DFT results

Formula; Symmetry; Functional; Weight gain in the first step of magnesium uptake [%]
Y3Ni2RuAl3; P-62m; DFT (r2SCAN); 1.9
Sc₃MgO; P3m1, no. 156; DFT (r2SCAN); 83.2
Nb₃MoB₈; P6/mmm, no. 191; DFT (r2SCAN); 3.2
ThNi₂RuBe₂; Cmmm, no. 65; DFT (r2SCAN); 5.2
Zr₃NbO; Pm3̄m, no. 221; DFT (r2SCAN); 25.4
Y₃Si₂Te₂; P6̄m2, no. 187; r2SCAN+rVV10; 2.1
Ti3WO; Pm-3m; DFT (r2SCAN); 0.6
Hf₆CoGeSb; P6̄, no. 174; DFT (r2SCAN); 0.9
Sc₂B₂O; Amm2, no. 38; DFT (r2SCAN); 4.8
Sc₂NbWC₃H; R3m, no. 160; DFT (r2SCAN); 45.2
Zr₄Zn₂O; C2/m, no. 12; DFT (r2SCAN); 1.7
KY₃ThCoNi₂C₉; Pmn2₁, no. 31; DFT (r2SCAN); 43.4